monoclinic hafnium(IV) oxide, lanthanum atom occupying a hafnium lattice site, in the growth that favours it most, with chemical potentials relative to the elements of -8.08 eV for La and -9.21 eV for Hf by r2SCAN with HSE06 band edges + a polaron self-interaction correction (remark: not checked against measurements) → formation energy with Fermi level at valence band top (charge 0) 3.27 eV
ordered Sc$_{0.125}$Al$_{0.875}$N (space group Cm), nickel atom occupying a scandium lattice site, an ordered alloy, in the growth that favours it most, with chemical potentials relative to the elements of 0 eV for Ni and -3.33 eV for Sc by r2SCAN with HSE06 band edges (remark: the host itself is unstable; the chemical potentials are unsure; an unsure finite-size correction; not checked against measurements) → formation energy with Fermi level at valence band top (charge -3) 14.95 eV
AlSb (aluminium antimonide), boron interstitial, in the growth that favours it most, with chemical potentials relative to the elements of 0 eV for B by r2SCAN+rVV10 with HSE06 band edges (remark: a lower state may be missing; not checked against measurements) → formation energy with Fermi level at valence band top (charge 0) 4.22 eV, formation energy with Fermi level at valence band top (charge -1) 5.23 eV, formation energy with Fermi level in mid gap 4.22 eV
trigonal tellurium (space group P3$_1$21), molybdenum interstitial, in the growth that favours it most, with chemical potentials relative to the elements of -0.92 eV for Mo by r2SCAN+rVV10 with HSE06 band edges (remark: an unsure finite-size correction; a lower state may be missing; not checked against measurements) → formation energy with Fermi level at valence band top (charge -3) 4.88 eV, formation energy with Fermi level at valence band top (charge -4) 5.82 eV, formation energy with Fermi level in mid gap 2.75 eV